Simulation summary

* α-Al2O3(0001) (hydroxylated, bridging OH: 15.3 nm⁻²), band of the Hf-O stretch of O bonded to two Al and Hf (mixed with the Al-O stretch of O bonded to two Al and Hf; one mode per cell) at the reacting site after the step O-H* + HfBr4 → O-HfBr3* + HBr, cell area 1.4 nm²: GGA-PBEsol (remark: not checked against measurements; the product may have lower forms) integrated IR absorption intensity per cell, polarised along the surface normal 120 km/mol
* F⁻ attack on an Y(OH)2(H2O)-OY(OH)2(H2O) cluster representing Y2O3 with Y–O bond rupture in aqueous medium, 3 additional explicit H₂O, etchant at 1 mol L⁻¹, path starting with binding of the new group at the metal center: LC-ωPBE-D3(BJ)/SMD//B3LYP-D4 (remark: this method missed its lab check; the change with temperature is unreliable; rough, as its top isn't a saddle; the metal has fewer neighbors than in many solids, so may react far more easily than its film; the metal may hold too few waters; ωB97M-V's barriers on metals are below measured ones; forms with a further bridge, which can be much lower, were left out) log10 of the Eyring rate constant per bond (s⁻¹) at 80 °C and 1 M etchant 8.9
* free monolayer of h-BN, one impact of a neutral 25 eV Ar atom, incident along the normal, aimed at a point 0.1 Å from the middle of the widest gap between the top atoms, on a line that passes 1.35 Å from N at the top and 1.38 Å from B at the top, slab at 0 K, depths below the host's highest atom, negative above it: r²SCAN molecular dynamics (remark: one trajectory, not a mean) slab kinetic energy at 1.2 fs 0.00 eV, slab kinetic energy at 7.1 fs 0.00 eV, slab kinetic energy at 13 fs 0.05 eV, slab kinetic energy at 20.6 fs 1.84 eV, slab kinetic energy at 22 fs 2.76 eV, slab kinetic energy at 49.1 fs 11.20 eV
* reaction RuCp2* → Ru(Cp)* + (Cp)* on Al/Ru-terminated RuAl(110): r²SCAN+rVV10//rev-vdW-DF2 (remark: the same calculation in rev-vdW-DF2 missed its lab check; the path may rise further; only an estimate, as no saddle converged; the slab's lower magnetic state isn't used) barrier height from the adsorbed reactant to the transition state 1.76 eV, ETS relative to the gas-phase reactant 0.76 eV
* amorphous InGaZnO_x (In/Ga/Zn molar ratio 1/1/2), O atom (bonded to 1 Ga and 2 Zn at 1.82 to 1.89 Å) (the higher in coupling of 2 such), melt-quench model no. 7, without defects: LAK on r²SCAN geometries (remark: such values missed their lab check; a learned potential made the glass) nuclear quadrupole coupling constant C_Q of ¹⁷O 5.22 MHz
* the reaction AlCl3* → AlCl2* + Cl* on Al-terminated Al3Ta(110) precovered with 8.6 CH3O per nm², 1.4 nm² cell: harmonic transition-state theory on optB88-vdW//rev-vdW-DF2 (remark: the same calculation in rev-vdW-DF2 missed its lab check on clean surfaces' barriers; the surface itself rearranges; the layer rearranges into a lower form than its reference; it may split as it lands; the saddle has no imaginary mode on a rigid slab; counts from the reactant's rearranged layer; the top may be too high, as its layer is in a higher form than the reactant's; may be too fast, as any rise to the separated fragments isn't counted) log10 kf(200 °C) in s⁻¹ -7.9, log10 kf(300 °C) in s⁻¹ -4.7, log10 kf(400 °C) in s⁻¹ -2.5
* near-interface V_N, Si3N4 on the polar faces of Al0.25Ga0.75N, 3.9 Å into the Al0.25Ga0.75N from interface 1, the metal face, (0001), of Al0.25Ga0.75N against Si3N4, total charge +1, reaction: the N vacancy + H2 → 2 H on its cations: r²SCAN (remark: one path at one site in one model; not checked against measurements) forward barrier height 0.15 eV, energy of the transition state relative to the final state 2.34 eV, energy difference between final and initial states, E_f − Ei -2.19 eV
* Ca1 Si2 [R-3m, no. 166], rearranged defect that began as C on Ca's site: r²SCAN + defect scattering theory (remark: not checked against measurements; a host atom left its site as it relaxed) Tr(Δρ0)/(3c) (c → 0) 122 μΩ cm per at.%, Δρ0,a/c in the dilute limit 98.6 μΩ cm per at.%, specific residual resistivity along the c axis (dilute limit) 169 μΩ cm per at.%
* Ag diffusion in bulk bcc Mo: GGA-PBEsol (remark: the same calculation in r2SCAN missed its lab check) Ag–V pair migration energy (Mo sites) 1.30 eV
* wurtzite AlN [P63mc], vacancy of N next to interstitial H, charge -2, Cs symmetry: r²SCAN average H–Al bond length over 2 bonds to the defect H 1.622 angstrom, net integrated spin magnetization 0 μB
* C(CH2CH3)CH2CH2CH2CH ring adsorbed on Co/Si-terminated CoSi2(110): detailed balance with unit sticking on r²SCAN+rVV10//rev-vdW-DF2 (remark: the same calculation in rev-vdW-DF2 missed its lab check on binding energies) log10(kd/s⁻¹) for desorption at 200 °C 4.6, log10(kd/s⁻¹) for desorption at 300 °C 7.0, log10(kd/s⁻¹) for desorption at 400 °C 8.7
* amorphous InGaZnO_x (In/Ga/Zn molar ratio 2/1/2), Ga atom (bonded to 4 O; 3.53 Å from the defect) at an O vacancy holding two H (charge +2; as one H on metal and a hydroxyl; the missing O was bonded to 3 In and 1 Zn; nearest metals Zn at 1.9 Å, In at 2.1 Å, In at 2.2 Å, Ga at 3.7 Å and In at 3.8 Å): r²SCAN (remark: such values missed their lab check; a learned potential made the glass; the sign means little, as η is near 1) quadrupole interaction constant C_Q of the ⁷¹Ga nucleus -15.7 MHz, asymmetry parameter η of the electric field gradient tensor 0.90
* silicon-doped InSb (F-43m) with a dopant concentration of 9.0×10²⁰ atoms/cm³ (6.25% of the indium replaced), neutral dopant repeated periodically, cell clamped at the dopant-free r2SCAN+rVV10 lattice, SO coupling ignored: LAK on r²SCAN geometries (remark: not checked against measurements; the sampled k-points may miss some valleys) Fermi level position above the CBM (pristine host, same electron density, compensating jellium) 0.996 eV
* a-InGaZnO4 model prepared by cooling at 270 K/ps, O atom (bonded to 1 In, 1 Ga and 2 Zn; to 1 In, 1 Ga and 1 Zn without the defect; 2.52 Å from the defect) at an O vacancy with one H 3.0 Å away (charge -1; as H on metal; the missing O was bonded to 1 In, 1 Ga and 1 Zn; the metals nearest to the vacant site are Zn at 1.6 Å, In at 2.0 Å, Ga at 2.5 Å, Zn at 3.1 Å and Zn at 3.5 Å): r²SCAN (remark: such values missed their lab check; a learned potential made the glass; it may ionize in a larger cell; metals trap two of the electrons, and in HSE06 such forms are almost never as stable as charge +1; includes a lasting rearrangement of the glass) nuclear quadrupole coupling constant C_Q of ¹⁷O -2.10 MHz, asymmetry parameter η of the electric field gradient tensor 0.34
* bare bixbyite Y2O3(111), etch step Cl2(g) → Cl (on 1 O) + Cl (on 3 Y) (Cl2 breaking its Cl-Cl bond), 1.94 nm² cell: rev-vdW-DF2//r²SCAN+rVV10 (remark: not checked against measurements) energy of the same dissociation from the separated reactants to its lowest product found, which may be bonded otherwise than in the equation -2.42 eV
* InGaAs2, recoiling As atom, CuAu-ordered zinc blende structure, bonded to 2 Ga and 2 In, 144-atom cell at 0 K, kicked along [1 -0.03 0.14], 47° from pointing at a bonded neighbour, on a line that passes 1.8 Å from the Ga atom 4.5 Å ahead, one trajectory after a recoil of 11.9 eV: r²SCAN molecular dynamics time to peak potential energy 228.5 fs, PKA displacement magnitude Δr at maximum E_pot 4.21 angstrom, As–As distance of closest approach in the simulation cell 2.18 angstrom, d_min(As–Ga) reached in the cell 2.01 angstrom, d_min(As–In) reached in the cell 2.32 angstrom, Ga–Ga distance of closest approach in the simulation cell 3.37 angstrom
* β-Si3N4(0001) with 6.0 NH2/nm² and 6.0 NH/nm², band of the antisymmetric N-H stretch of weakly hydrogen-bonded NH2 bonded to Hf and Si (the higher in wavenumber of 2 such; one mode per cell) at the reacting site after the step N-HfCl2(NH2)* + NH3 → N-HfCl(NH2)2* + HCl (earlier: HfCl4 binds at N-H and loses Cl as HCl, then NH3 replaces the grafted group's Cl with NH2, releasing HCl), cell area 1.5 nm²: GGA-PBEsol (remark: such values missed their lab check in r2SCAN+rVV10; the product may have lower forms) harmonic normal-mode frequency 3503 cm⁻¹
* rhombohedral LaAlO3 [R-3c, no. 167], Sr_La-H_i complex, net charge 0 e: r²SCAN (remark: such values missed their lab check) initial-state chemical shift of the oxygen 1s binding energy for one atom 1.8 Å from the centre of the defect, referenced to the perfect lattice 1.78 eV, initial-state chemical shift of the oxygen 1s binding energy for one atom 1.9 Å from the centre of the defect, referenced to the perfect lattice 0.14 eV, initial-state chemical shift of the oxygen 1s binding energy for one atom 2.3 Å from the centre of the defect, referenced to the perfect lattice -0.10 eV, initial-state chemical shift of the oxygen 1s binding energy for one atom 2.6 Å from the centre of the defect, referenced to the perfect lattice -0.02 eV, initial-state chemical shift of the oxygen 1s binding energy for one atom 2.9 Å from the centre of the defect, referenced to the perfect lattice -0.18 eV, initial-state chemical shift of the oxygen 1s binding energy for one atom 3.1 Å from the centre of the defect, referenced to the perfect lattice -0.12 eV
* GaMe3 adsorbed on α-cristobalite SiO2(101) with 4.9 NH2 per nm², coverage 0.61 × 10¹⁴ cm⁻², molecular state: rev-vdW-DF2//r²SCAN+rVV10 (remark: not checked against measurements; the surface is metastable, as it has a lower form) electronic adsorption energy ΔE_ads, exothermic negative -0.98 eV
* amorphous In-Ga-Zn oxide (In:Ga:Zn = 2:1:3), Zn atom (bonded to 4 O; 3.24 Å from the defect) at an O vacancy holding one H (charge -1; as H on metal; the missing O was bonded to 1 In, 1 Ga and 1 Zn; nearest metals Zn at 1.7 Å, Ga at 1.7 Å, In at 2.3 Å, In at 2.8 Å and Zn at 3.2 Å): LAK on r²SCAN geometries (remark: such values missed their lab check; a learned potential made the glass; it may ionize in a larger cell; metals trap two of the electrons, and in HSE06 such forms are almost never as stable as charge +1) C_Q(⁶⁷Zn) 23.5 MHz
* a-Ga-Zn-O (cation ratio Ga:Zn = 1:5), O atom (neighbours Zn at 1.88 Å (which has 4 O), Zn at 1.95 Å (4 O), Zn at 1.97 Å (4 O), Zn at 2.34 Å (5 O)), defect-free, melt-quenched sample 2, broadened by 1 eV, energy scale aligned to the experimental peak of ZnO: r²SCAN with half a core hole (remark: such values missed their lab check; a learned potential made the glass) photon energy at which the O K-edge absorption cross section first reaches 0.25 Mb 531.88 eV, E_centroid (O K-edge XAS, 528–548 eV) 538.64 eV, O K-edge NEXAFS peak position (1st of 3) 534.9 eV, absorption peak position E_peak at the O K edge (peak 2 of 3) 536.7 eV, O K-edge absorption peak energy (3rd of 3 peaks) 544.0 eV
* gaseous IrCp(vtms)(CO)⁻, doublet, anion of: carbonyl(cyclopentadienyl)(vinyltrimethylsilane)iridium: ωB97X-D3(BJ) (remark: the ion is at best metastable) Hirshfeld spin population on the vinyltrimethylsilane ligand 0.11, integrated spin density on the CO ligand (Hirshfeld partitioning) 0.10
* Ga1 N1, As_N-Be_Ga complex, q = +1, point group Cs: r²SCAN (remark: the structure may be metastable in r2SCAN; the structure changed as it relaxed) average Be–N bond length over 3 bonds to the defect Be 1.702 angstrom, net integrated spin magnetization 0 μB
* Ni3 Sn4 [C2/m, no. 12]: GGA-PBEsol (remark: not checked against measurements) combined area of the spin-up and spin-down Fermi surfaces 22.1 Å⁻², mean Fermi velocity vF 6.83 ×10⁵ m/s, g(EF), electronic density of states per atom at the Fermi level 0.385 states/(eV atom)